At the PBEsol on HSE06 geometries level, a divacancy (V2) in diamond-cubic Ge (Fd-3m) (at the measured lattice, charge -1, spin 1/2, about Cs symmetry, nucleus: Ge with 3 Ge at 2.48 to 2.50 Å, with the most spin, mean of 2 alike) (remark: this charge is never the stable one; another electronic state than HSE06's; may be spin-contaminated; the isotropic part lacks core polarization) shows an isotropic ⁷³Ge hyperfine coupling a of -82.7 MHz and an axial ⁷³Ge hyperfine coupling b (A∥ = a + 2b) of -4.06 MHz. According to DD-PBE0 on HSE06 geometries, interstitial F in zinc-blende SiGe (F-43m) (an ordered alloy, charge 0, spin 1/2, about Cs symmetry, nucleus: Ge with 4 Si at 2.38 to 2.41 Å, 3.26 Å from the atom with the most spin) (remark: this charge is never the stable one; the isotropic part lacks core polarization) has an isotropic ⁷³Ge hyperfine coupling a of -16.0 MHz and an axial ⁷³Ge hyperfine coupling b (A∥ = a + 2b) of 0.20 MHz. According to PBEsol on HSE06 geometries, germanium-site boron in alpha-quartz GeO2 (P3_121) (charge +1, spin 1, about C1 symmetry, nucleus: Ge with 4 O at 1.72 to 1.83 Å, 4.13 Å from the atom with the most spin) (remark: a lower, rearranged state exists; the isotropic part lacks core polarization) has an isotropic ⁷³Ge hyperfine coupling a of 5.70 MHz and an axial ⁷³Ge hyperfine coupling b (A∥ = a + 2b) of -0.07 MHz. According to DD-PBE0 on HSE06 geometries, the fluorine interstitial next to silicon-site germanium in α-quartz SiO2 (charge 0, spin 1/2, about C1 symmetry, nucleus: Ge with 4 O at 1.72 to 1.97 Å and 1 F at 1.82 Å, part of the defect, 1.97 Å from the atom with the most spin) (remark: HSE06, which gave the structure, may spread the hole too far; the isotropic part lacks core polarization) has an isotropic ⁷³Ge hyperfine coupling a of 12.7 MHz and an axial ⁷³Ge hyperfine coupling b (A∥ = a + 2b) of 0.63 MHz.